{"formula": "Zn4SeS3", "sg": "R3m", "xc": "r2SCAN", "minimum directional electron effective mass [m_0]": 0.19, "heaviest principal electron mass [m_0]": 0.19, "energy separation to the next conduction band at the CBM [eV]": 1.09, "minimum interband spacing to the next-higher band over near-edge electron states [eV]": 0.98, "splitting between the spin-up and spin-down conduction band minima [eV]": 0.00, "smallest principal effective mass of holes [m_0]": 0.61}